DFT results

Within r2SCAN+rVV10, averaged at 300 K, beta-SnS (space group Cmcm) is found to have an avg. mh* of 0.13 mₑ. As measured, SnS (orthorhombic, Pnma) has a hole mass of 0.95 m_e (density-of-states).

Within r2SCAN+rVV10, averaged at 300 K, Mn3As2 (space group #72) is found to have an avg. mh* of 1.53 mₑ.

Within r2SCAN, averaged at 300 K, NaCdP (space group #62) is found to have an avg. mh* of 0.69 mₑ.

Within r2SCAN, averaged at 300 K, SnSiO4 (space group I41/amd) is found to have an avg. mh* of 2.43 mₑ.

wulfenite (PbMoO4) (space group I41/a) was studied in a calculation of effective masses (r2SCAN on HSE06's structure, without spin-orbit coupling), where its avg. mh* equals 1.67 mₑ, its electron density-of-states effective mass equals 4.336 mₑ, its electron effective mass in the lightest direction equals 0.791 mₑ, its maximum directional electron effective mass equals 13.681 mₑ, its vertical energy gap from the conduction band edge to the next band up equals 0.65 eV and its m*_DOS,h equals 4.883 mₑ.

BaSn2I6 (space group R-3m) was studied in r2SCAN+rVV10, averaged at 300 K, where its avg. mh* equals 1.57 mₑ.

Within a calculation of effective masses (r2SCAN on HSE06's structure, without spin-orbit coupling), K2ZnSbCl (space group #194) is found to have an avg. mh* of 0.41 mₑ, an electron density-of-states effective mass of 0.20 mₑ, an electron effective mass in the lightest direction of 0.06 mₑ, a maximum directional electron effective mass of 3.14 mₑ, a vertical energy gap from the conduction band edge to the next band up of 0.08 eV and a m*_DOS,h of 1.66 mₑ.

Within r2SCAN+rVV10, averaged at 300 K, CdInAlTe4 (space group #82) is found to have an avg. mh* of 0.66 mₑ.

Within a calculation of effective masses (r2SCAN on HSE06's structure, without spin-orbit coupling), GaAlO3 (space group #148) is found to have an avg. mh* of 2.23 mₑ, an electron density-of-states effective mass of 0.35 mₑ, an electron effective mass in the lightest direction of 0.35 mₑ, a maximum directional electron effective mass of 0.36 mₑ, a vertical energy gap from the conduction band edge to the next band up of 2.89 eV and a m*_DOS,h of 7.08 mₑ.

InGa2AsP2 (space group #44) was studied in r2SCAN+rVV10, averaged at 300 K, where its avg. mh* equals 0.29 mₑ.

Within r2SCAN+rVV10, averaged at 300 K, TlAlSe2 (space group #140) is found to have an avg. mh* of 0.57 mₑ.

Within r2SCAN, averaged at 300 K, ordered MnSe0.5S0.5 (space group #166) is found to have an avg. mh* of 0.40 mₑ.

Within a calculation of effective masses (r2SCAN on HSE06+D3's structure, without spin-orbit coupling), Rb2Te (rubidium telluride) (space group #62) is found to have an avg. mh* of 3.72 mₑ, an electron density-of-states effective mass of 0.27 mₑ, an electron effective mass in the lightest direction of 0.27 mₑ, a maximum directional electron effective mass of 0.29 mₑ, a vertical energy gap from the conduction band edge to the next band up of 0.88 eV and a m*_DOS,h of 3.70 mₑ.

NaCuZrSe3 (space group #62) was studied in a calculation of effective masses (r2SCAN on HSE06's structure, without spin-orbit coupling), where its avg. mh* equals 0.92 mₑ, its electron density-of-states effective mass equals 2.56 mₑ, its electron effective mass in the lightest direction equals 0.37 mₑ, its maximum directional electron effective mass equals 9.58 mₑ, its vertical energy gap from the conduction band edge to the next band up equals 0.17 eV and its m*_DOS,h equals 2.26 mₑ.

Within a calculation of effective masses (r2SCAN on HSE06+D3's structure, without spin-orbit coupling), Cd3S2Br2 (space group #166) is found to have an avg. mh* of 1.29 mₑ, an electron density-of-states effective mass of 0.79 mₑ, an electron effective mass in the lightest direction of 0.28 mₑ, a maximum directional electron effective mass of 0.68 mₑ, a vertical energy gap from the conduction band edge to the next band up of 1.99 eV and a m*_DOS,h of 5.50 mₑ.

Within r2SCAN+rVV10, averaged at 300 K, Ca2PCl (space group #166) is found to have an avg. mh* of 2.01 mₑ.

Within r2SCAN+rVV10, averaged at 300 K, GaTeI (space group Pmn21) is found to have an avg. mh* of 0.78 mₑ.

Within a calculation of effective masses (r2SCAN on HSE06's structure, without spin-orbit coupling), TlGa3O6 (space group #8) is found to have an avg. mh* of 3.90 mₑ, an electron density-of-states effective mass of 0.22 mₑ, an electron effective mass in the lightest direction of 0.21 mₑ, a maximum directional electron effective mass of 0.24 mₑ, a vertical energy gap from the conduction band edge to the next band up of 3.74 eV and a m*_DOS,h of 10.13 mₑ.

Mg3Ga4Se9 (space group #164) was studied in r2SCAN+rVV10, averaged at 300 K, where its avg. mh* equals 2.28 mₑ.

Within a calculation of effective masses (r2SCAN on HSE06's structure, without spin-orbit coupling), LiYS2 (space group #166) is found to have an avg. mh* of 0.97 mₑ, an electron density-of-states effective mass of 1.23 mₑ, an electron effective mass in the lightest direction of 0.46 mₑ, a maximum directional electron effective mass of 0.56 mₑ, a vertical energy gap from the conduction band edge to the next band up of 3.34 eV and a m*_DOS,h of 2.70 mₑ.

Within r2SCAN+D4, averaged at 300 K, TiIrBi (space group F-43m) is found to have an avg. mh* of 0.89 mₑ.

Within r2SCAN, averaged at 300 K, TlLaTeO6 (space group #149) is found to have an avg. mh* of 5.84 mₑ.

SrZn2P2 (space group #164) was studied in r2SCAN+rVV10, without spin-orbit coupling, averaged at 300 K, where its avg. mh* equals 0.36 mₑ.

Tl5S2I (space group #127) was studied in r2SCAN+rVV10, averaged at 300 K, where its avg. mh* equals 0.35 mₑ.

Within r2SCAN+rVV10, averaged at 300 K, PbInI5 (space group #85) is found to have an avg. mh* of 0.42 mₑ.

Within r2SCAN, averaged at 300 K, LiSr2Fe2N3 (space group C2/c) is found to have an avg. mh* of 0.95 mₑ.

NaCl-type barium oxide was studied in a calculation of effective masses (r2SCAN on HSE06's structure, without spin-orbit coupling), where its avg. mh* equals 1.03 mₑ, its electron density-of-states effective mass equals 1.19 mₑ, its electron effective mass in the lightest direction equals 0.51 mₑ, its maximum directional electron effective mass equals 0.51 mₑ, its vertical energy gap from the conduction band edge to the next band up equals 4.28 eV and its m*_DOS,h equals 3.76 mₑ. In experiments on BaO (phase not stated), the electron mass is 0.86 m_e (500 to 700 K, polaron, Hall mobility).

Within r2SCAN+rVV10, averaged at 300 K, orthorhombic tin tungstate is found to have an avg. mh* of 2.40 mₑ.

Within r2SCAN, averaged at 300 K, α-tin monoxide is found to have an avg. mh* of 1.36 mₑ.

Within a calculation of effective masses (r2SCAN on HSE06's structure, without spin-orbit coupling), cubic antiperovskite Mg3SbN is found to have an avg. mh* of 0.38 mₑ, an electron density-of-states effective mass of 0.50 mₑ, an electron effective mass in the lightest direction of 0.24 mₑ, a maximum directional electron effective mass of 0.24 mₑ, a vertical energy gap from the conduction band edge to the next band up of 1.65 eV and a m*_DOS,h of 1.01 mₑ.

Within r2SCAN+rVV10, averaged at 300 K, Rb2AuScI6 (space group #225) is found to have an avg. mh* of 0.60 mₑ.

Within r2SCAN, averaged at 300 K, LiMoSe2 (space group #2) is found to have an avg. mh* of 3.35 mₑ.